According to r²SCAN+U, Mn2VSbO6 (space group P21/c) has an EFG V$_{zz}$ (Mn) of -4.19 ×10²¹ V/m², a η$_Q$(Mn) of 0.36, a Mn quadrupolar coupling constant C$_Q$ (absolute value) of 33.5 MHz, a highest Mn NQR frequency of 9.80 MHz, an EFG V$_{zz}$ (V) of -5.96 ×10²¹ V/m² and a η$_Q$(V) of 0.63. According to r2SCAN, cubic ScV$_2$Al$_{20}$ (space group Fd-3m, no. 227) has an incompressibility of 103 GPa. According to HSE06, Nd4Si3S12 (space group R3c) (remark: 4f levels left out) has a calculated band gap of 3.00 eV. At the r²SCAN+rVV10 level, monoclinic BaY$_5$Bi$_6$ (space group C2/m, no. 12) shows a bare plasma frequency ω$_{pl}$ of 2.66 eV, a Fermi velocity v$_F$ (rms) of 6.31 ×10⁵ m/s, a ρλ of 45.8 ×10⁻¹⁶ Ω m², a lowest free-carrier plasma energy of 2.62 eV, a ħω_p (max) of 2.69 eV and a ρλ product along the best axis of 45.3 ×10⁻¹⁶ Ω m². According to r2SCAN, tetragonal Ca$_2$MgSn$_9$ (space group P4/mmm, no. 123) has an average volume per atom of 26.3 Å³ per atom. According to r²SCAN+rVV10, InCrSe3 (space group P21/m) has a convex hull distance ΔE$_{hull}$ of 46 meV per atom, a cohesive energy of the solid of 3.61 eV/atom and a ρ$_{calc}$ of 5.79 g/cm3. At the r²SCAN+rVV10 level, orthorhombic LiCeEuSe$_3$ (space group Cmcm, no. 63) shows a saturation magnetic polarisation J$_s$ of 0.60 T. According to r2SCAN, SrLa4In5 (space group P4/mmm) has an average Bader volume per Sr atom of 21.6 Å³, an average Bader volume per La atom of 26.5 Å³ and an average Bader volume per In atom of 37.4 Å³. At the r2SCAN level, orthorhombic Mn$_3$Fe$_5$ (space group Pmm2, no. 25) shows a n(Mn 3d) per atom summed over filled states of 5.7, an occupied Mn 3d band center relative to the Fermi level of -2.65 eV, a n(Fe 3d) per atom summed over filled states of 6.8 and an occupied Fe 3d band center relative to the Fermi level of -2.49 eV. According to HSE06, trigonal Cs$_3$Pb$_2$MgBr$_9$ (space group P-3m1, no. 164) has a calculated band gap of 3.47 eV. According to r2SCAN, rhombohedral AgAl$_7$ (space group R-3m, no. 166) has a first-neighbor distance r(Ag–Al) of 2.82 Å and a smallest aluminum–aluminum separation d$_{min}$ of 2.82 Å. At the r2SCAN level, Ca2Ag3Ge2 (space group C2/m) shows a 450 nm reflectance of 52 %, a 550 nm reflectance of 54 %, a 633 nm reflectance of 55 % and a 650 nm reflectance of 55 %.